DFT results

Calculations on Ag5ZnSb [P4/mmm] with r2SCAN yield a formation energy of 0.09 eV atom⁻¹.
Calculations on Sr3Sn2O7 [Cmcm] with r²SCAN shifted to the HSE06 gap yield a long-wavelength refractive index of 1.88, an electronic dielectric constant of 3.53, a refractive index n (λ = 589 nm) of 1.91, a static electronic birefringence of 0.022, a 589 nm birefringence of 0.023 and an Abbe number of 38.
With HSE06, we obtain for Cs3RhCl6 [C2/m] a calculated band gap of 3.62 eV.
Calculations on barium zinc oxysulfide [P3m1] with HSE06 yield a calculated band gap of 3.53 eV. Measurements on BaZnOS (orthorhombic) find a band gap of 3.9 eV.